Calculated properties

When the (100) surface of InPS2Se2 (C2) (14.7 Å film) is calculated with r2SCAN-L (remark: doubtful: it includes the strain energy of another functional's geometry), the surface energy σ is 0.34 J/m^2. We ran PET-OMat-S (machine-learned potential) on the (110) surface of VMo3 (Fm-3m) (6.5 Å film) and found that its surface energy σ is 2.85 J/m^2. When the (11-20) surface plane of rhombohedral Li4SrBi2 (R-3m) (7.2 Å film) is calculated with HSE12+SOC (remark: doubtful: it includes the strain energy of another functional's geometry), the surface energy σ is 0.64 J/m^2. We ran r2SCAN on the (110) surface plane of tetragonal ZrTi4Co (P4/mmm) (4.2 Å film) and found that its surface energy σ is 1.72 J/m^2. When the (110) surface plane of cubic MgRuCoSi (F-43m) (6.2 Å film) is calculated with r2SCAN+rVV10 (remark: doubtful: it includes the strain energy of another functional's geometry), the surface energy σ is 2.14 J/m^2. When the (010) surface plane of orthorhombic Rb2Pd3S4 (Fddd) (8.0 Å film) is calculated with r2SCAN, the surface energy σ is 0.89 J/m^2. When the (001) surface plane of tetragonal ordered SnS0.2Se0.8 (I4/mmm) (14.8 Å film) is calculated with LDA (remark: doubtful: it includes the strain energy of another functional's geometry), the surface energy σ is 0.40 J/m^2. When the (010) surface of Ir5RhAl6 (Cmmm) (12.7 Å film) is calculated with HSE06 (remark: doubtful: it includes the strain energy of another functional's geometry), the surface energy σ is 2.06 J/m^2. When the (101) surface plane of tetragonal IrPtSn4 (P4/mmm) (7.4 Å film) is calculated with BLYP (remark: doubtful: it includes the strain energy of another functional's geometry), the surface energy σ is 0.29 J/m^2. We ran HSE06 on the (100) surface of In3Al2AsSb4 (I-4m2) (4.5 Å film) and found that its surface energy σ is 0.40 J/m^2. When the (100) surface of V5Au (Cmmm) (4.4 Å film) is calculated with HSE06 (remark: doubtful: it includes the strain energy of another functional's geometry), the surface energy σ is 2.34 J/m^2. When the (10-10) surface plane of trigonal VMoP2 (P-3m1) (5.4 Å film) is calculated with AM05 (remark: doubtful: it includes the strain energy of another functional's geometry), the surface energy σ is 1.96 J/m^2.